DFT results

Q: What does TM give for TiIr2 [Cmmm]?
A: The formation energy is -0.77 eV per atom.

Q: What does PBEsol give for monoclinic Ru<sub>3</sub>Pd<sub>3</sub>Al<sub>4</sub>Ga<sub>2</sub> [C2/m, no. 12]?
A: The formation energy is -0.74 eV per atom.

Q: What does TM give for monoclinic Zr<sub>6</sub>C<sub>5</sub>O [C2/m, no. 12] (remark: doubtful: it includes the strain energy of another functional's geometry)?
A: The formation energy is -1.35 eV per atom.

Q: What does r²SCAN give for Pb3Se2Te [P-3m1]?
A: The formation energy is -0.62 eV per atom.

Q: What does mBEEF give for orthorhombic perovskite SmRhO<sub>3</sub> (remark: doubtful: it includes the strain energy of another functional's geometry)?
A: The formation energy is -2.22 eV per atom.

Q: What does optB88-vdW give for tetragonal CaSc<sub>4</sub>Ni<sub>5</sub> [P4/mmm, no. 123] (remark: doubtful: it includes the strain energy of another functional's geometry)?
A: The formation energy is -0.50 eV per atom.

Q: What does HSE06 give for monoclinic CaMg<sub>5</sub>Sn<sub>6</sub> [C2/m, no. 12] (remark: doubtful: it includes the strain energy of another functional's geometry)?
A: The formation energy is -0.18 eV per atom.

Task: estimate the r²SCAN result for bixbyite vanadium sesquioxide.
Answer: formation energy -2.63 eV per atom
Measurements on V2O3 (R-3c) find a formation enthalpy of -1239 kJ/mol (298 K).

Task: estimate the SevenNet-l3i5 (machine-learned potential) result for tetragonal Ba<sub>2</sub>Pb<sub>2</sub>HfZr<sub>3</sub>O<sub>12</sub> [P-4m2, no. 115].
Answer: formation energy -2.84 eV per atom

Q: What does HSE06 give for tetragonal CrNi<sub>2</sub> [I4/mmm, no. 139] (remark: doubtful: it includes the strain energy of another functional's geometry)?
A: The formation energy is 0.57 eV per atom.

Q: What does r2SCAN+rVV10 give for HfAuIn [P-6m2]?
A: The formation energy is -0.37 eV per atom.

Task: estimate the r²SCAN result for tetragonal NpCu<sub>2</sub>Ge<sub>2</sub> [I4/mmm, no. 139].
Answer: formation energy -0.38 eV per atom

Task: estimate the LDA result for monoclinic HfZr<sub>3</sub>S<sub>6</sub>Se<sub>2</sub> [Cm, no. 8] (remark: doubtful: it includes the strain energy of another functional's geometry).
Answer: formation energy -1.60 eV per atom

Task: estimate the r²SCAN result for Sc5Pd4Zn [P4/mmm].
Answer: formation energy -0.83 eV per atom

Q: What does r²SCAN give for hexagonal SrAuP [P-6m2, no. 187]?
A: The formation energy is -1.03 eV per atom.

Q: What does MACE-MPA-0 (machine-learned potential) give for tetragonal WRhPtNi [I-4m2, no. 119]?
A: The formation energy is -0.27 eV per atom.